Compound & Symmetry & Functional & Result \\
\hline
Au$_{4}$Sn & C2/m & DFT-r2SCAN & average partial charge on gold by Bader partitioning -0.22 e; average partial charge on tin by Bader partitioning 0.87 e \\
AlHf$_{2}$Mn$_{3}$ & R-3m & DFT-r2SCAN & average partial charge on hafnium by Bader partitioning 1.08 e; average partial charge on manganese by Bader partitioning -0.78 e; average partial charge on aluminum by Bader partitioning 0.16 e \\
AlGaLa$_{2}$ & Amm2 & DFT-r2SCAN & average partial charge on lanthanum by Bader partitioning 1.21 e; average partial charge on gallium by Bader partitioning -1.83 e; average partial charge on aluminum by Bader partitioning -0.59 e \\
Au$_{4}$PdZr & C2/m & DFT-r2SCAN & average partial charge on zirconium by Bader partitioning 1.85 e; average partial charge on palladium by Bader partitioning -0.18 e; average partial charge on gold by Bader partitioning -0.42 e \\
Br$_{6}$Cu$_{2}$Pu & P2$_{1}$/c & r2SCAN+U+rVV10 & average partial charge on copper by Bader partitioning 0.54 e; average partial charge on plutonium by Bader partitioning 2.01 e; average partial charge on bromine by Bader partitioning -0.52 e \\
AuCuTe & C2/m & r2SCAN+rVV10 & average partial charge on copper by Bader partitioning 0.32 e; average partial charge on gold by Bader partitioning -0.31 e; average partial charge on tellurium by Bader partitioning 0.00 e \\
Ca$_{2}$Pt$_{4}$Y$_{3}$ & P2$_{1}$/c & DFT-r2SCAN & average partial charge on calcium by Bader partitioning 1.39 e; average partial charge on yttrium by Bader partitioning 1.67 e; average partial charge on platinum by Bader partitioning -1.95 e \\
Sc$_{3}$Zn$_{2}$ & P4/mmm & DFT-r2SCAN & average partial charge on scandium by Bader partitioning 1.10 e; average partial charge on zinc by Bader partitioning -1.54 e \\
Ga$_{16}$Ir$_{3}$La$_{4}$ & P4/mmm & DFT-r2SCAN & average partial charge on lanthanum by Bader partitioning 1.33 e; average partial charge on iridium by Bader partitioning -1.37 e; average partial charge on gallium by Bader partitioning -0.08 e \\
O$_{6}$ScSnSr$_{2}$ & Fm-3m & DFT-r2SCAN & average partial charge on strontium by Bader partitioning 1.65 e; average partial charge on scandium by Bader partitioning 2.09 e; average partial charge on tin by Bader partitioning 2.59 e; average partial charge on oxygen by Bader partitioning -1.33 e \\
HgPu2F7 & P-1 & r2SCAN+U & average partial charge on mercury by Bader partitioning 0.08 e; average partial charge on plutonium by Bader partitioning 2.62 e; average partial charge on fluorine by Bader partitioning -0.76 e \\
C$_{4}$H$_{4}$O$_{2}$ & P-1 & r2SCAN+rVV10 & average partial charge on carbon by Bader partitioning 0.38 e; average partial charge on hydrogen by Bader partitioning 0.23 e; average partial charge on oxygen by Bader partitioning -1.23 e \\